Computed values

According to BLYP, the AlCoFe2(110) surface (space group P4/mmm) (5.8 Å film) has a D(E) averaged from about 0.2 eV below to about 0.2 eV above EF of 1.061 states/eV per atom, a spin polarisation in the vicinity of the Fermi level of -53.60 % and a largest atomic spin magnetic moment of 2.454 μ_B.

At the GGA-PBEsol level, the AlMnVB2(010) surface (space group Amm2) (5.8 Å film) (remark: doubtful) shows a D(E) averaged from about 0.2 eV below to about 0.2 eV above EF of 0.794 states/eV per atom.

At the GGA-PBE level, the (110) surface of B2 YRh (space group Pm-3m) (7.2 Å film) shows a D(E) averaged from about 0.2 eV below to about 0.2 eV above EF of 0.644 states/eV per atom.

At the PBE+rVV10L level, a thin film exposing the (100) face of MoTiSi2 (about 8 Å thick (on the ordered crystal's own axes), with Zr for the outermost Ti) shows a D(E) averaged from about 0.2 eV below to about 0.2 eV above EF of 0.628 states/eV per atom.

At the GGA-PBE level, the AuPd(110) surface (space group P4/nmm) (8.1 Å film) shows a D(E) averaged from about 0.2 eV below to about 0.2 eV above EF of 1.027 states/eV per atom.

At the WC level, a thin film exposing the (100) face of MoWSi4 (about 8 Å thick ({001} on the underlying tetragonal axes), with As for the outermost Si) shows a D(E) averaged from about 0.2 eV below to about 0.2 eV above EF of 0.726 states/eV per atom.

According to r²SCAN, the B20-type MnGe(001) surface (7.1 Å film) has a D(E) averaged from about 0.2 eV below to about 0.2 eV above EF of 0.590 states/eV per atom, a spin polarisation in the vicinity of the Fermi level of -34.21 % and a largest atomic spin magnetic moment of 3.577 μ_B.

At the GGA-PBEsol level, B2 IrAl (space group Pm-3m) (remark: doubtful) shows a D(E) averaged from about 0.2 eV below to about 0.2 eV above EF of 0.236 states/eV per atom.

At the GGA-PBEsol level, the Al2Ti2CN(010) surface (space group Imm2) (6.2 Å film) shows a D(E) averaged from about 0.2 eV below to about 0.2 eV above EF of 0.627 states/eV per atom.

At the GGA-PBE level, Ni2CeGe2 (space group I4/mmm) shows a D(E) averaged from about 0.2 eV below to about 0.2 eV above EF of 1.549 states/eV per atom.

According to GGA-PBE, Mo2W3 (space group Fmmm) has a D(E) averaged from about 0.2 eV below to about 0.2 eV above EF of 0.528 states/eV per atom.

At the WC level, the PtMo(100) surface (space group Pmma) (9.0 Å film) shows a D(E) averaged from about 0.2 eV below to about 0.2 eV above EF of 0.942 states/eV per atom.

According to GGA-PBEsol, the VTaC2(110) surface (space group P4/mmm) (8.7 Å film) has a D(E) averaged from about 0.2 eV below to about 0.2 eV above EF of 0.525 states/eV per atom.

According to GGA-PBEsol, a thin film exposing the (010) face of MoTi (about 12 Å thick ({110} on the underlying cubic axes), with Ta for the outermost Ti) has a D(E) averaged from about 0.2 eV below to about 0.2 eV above EF of 1.107 states/eV per atom.

At the GGA-PBEsol level, the PtIr4(110) surface (space group I4/m) (12.9 Å film) shows a D(E) averaged from about 0.2 eV below to about 0.2 eV above EF of 1.143 states/eV per atom.

According to GGA-PBEsol, the (100) surface of PtPdSi2 (space group Pmn21) (3.6 Å film) has a D(E) averaged from about 0.2 eV below to about 0.2 eV above EF of 0.640 states/eV per atom.